Formula; Symmetry; Case; Functional; Remark; Result
elementary step HCOOH* → HCO* + OH* over Mo(110) at a (Cp) precoverage of 2.3 per nm²; -; in-plane cell area 1.75 nm²; harmonic transition-state theory on RPBE//rev-vdW-DF2; -; "log10 of the forward rate constant in s⁻¹ (200 °C) 11.8; log10 of the forward rate constant in s⁻¹ (300 °C) 12.1; log10 of the forward rate constant in s⁻¹ (400 °C) 12.3; log10 of the backward rate constant in s⁻¹ (300 °C, per site at unit coverages) 1.3"
GeH(SiH3)(OH)-SiH3 + H2SO5 reaction in water (Ge–Si bond oxidation, cluster model of SiGe); -; 3 more explicit waters, c(etchant) = 1 mol/L, etchant preassembled, oxidation in one step; ωB97M-V/SMD//B3LYP-D4; this method missed its lab check; "electronic energy of the reactant complex relative to the separated reactants -49.6 kJ/mol; electronic energy of the transition state relative to the separated reactants (Ge-O forms, Si-O forms, Ge-Si breaks, O-O breaks and 3 H transfers) 29.9 kJ/mol; electronic energy of the product complex relative to the separated reactants -510.4 kJ/mol"
a-InZnO (In:Zn = 2:1); -; "In atom (bonded to 6 O; 3.80 Å from the defect) at interstitial H (charge -1; as H on metal; nearest metals Zn at 1.6 Å, Zn at 1.7 Å, In at 2.9 Å, In at 3.3 Å and Zn at 3.6 Å)"; HSE06 on r²SCAN geometries; "such values missed their lab check, which had only other elements; a learned potential made the glass; usually not the lowest form at this charge; includes a lasting rearrangement of the glass"; quadrupole coupling C_Q of ¹¹⁵In 236 MHz
ZrSe2-supported ZrSSe layer (S-Zr-Se bottom to top) under the AbC AcB → AbC BaC sliding transition; -; stacking written from the bottom layer up, anion sites capitalized, lattice mismatch fully accommodated by strain; optB86b-vdW; not checked against measurements; "lattice constant 3.735 Å; change in the electrostatic potential step (vacuum above minus below) -97.2 mV; switchable 2D polarization (half the magnitude of the change in the vertical dipole per area) 0.430 pC/m"
amorphous SiO2 (1.4 free OH per nm²); -; reaction Si(HCOO)* + HCOOH(g) → Si(HCOO)2* + H* (on O) at a top Si atom (originally bonded to 4 O), surface area of 1.45 nm² per cell; ωB97M-V//r²SCAN+rVV10; "not checked against measurements; a state may be metastable; another Si also takes a fifth neighbour, which the equation doesn't show; one patch of a glass that a learned potential made; the site is in a strained three-membered ring; the surface is metastable, as it has a lower form"; reaction energy of the ligand's uptake -0.60 eV
GaSb (gallium(III) antimonide); F-43m; recoil event initiated on the antimony sublattice, struck atom coordinated to 4 Ga, 144 atoms per cell, 0 K, momentum transfer along [0.75 0.4 1], 54° off the direction to a bonded atom, Sb lying 4.1 Å downrange at a lateral offset of 1.4 Å; r²SCAN molecular dynamics; "not checked against measurements; from the kinematics of one head-on collision with a free atom"; "minimum Xe ion energy to give the threshold recoil (for any lasting damage) 12.5 eV; minimum electron energy to give the threshold recoil (for any lasting damage) 474 keV"
Si3N4(0001) (β phase, NH2: 6.0 nm⁻², NH: 6.0 nm⁻²); -; "Cl atom (in Cl4Si2; bonded to Si; one of 4 alike) of the adsorbed product of the step N-Si(SiCl3)Cl2* + H → N-Si(SiCl3)Cl* + HCl (earlier: Si2Cl6 binds at N-H and loses Cl as HCl; SiCl3 = trichlorosilyl), adsorption density 0.67 nm⁻²"; HSE06 ΔSCF on r²SCAN+rVV10 geometries; "its lab check passed, but had no case like this; the product may have lower forms"; core-level Cl 2p3/2 binding energy (from the vacuum level of the adsorbate-free surface, calibrated to one measured line) 204.55 eV
a-GaZnO (Ga:Zn = 1:1); -; "O atom (bonded to 1 Ga and 3 Zn; 3.76 Å from the defect) at interstitial H (charge +1; as a hydroxyl; nearest metals Zn at 2.3 Å, Ga at 2.3 Å, Zn at 2.4 Å, Ga at 2.6 Å and Ga at 2.6 Å)"; r2SCAN; "such values missed their lab check; a learned potential made the glass"; "quadrupole coupling C_Q of ¹⁷O 2.07 MHz; field-gradient asymmetry η 0.89"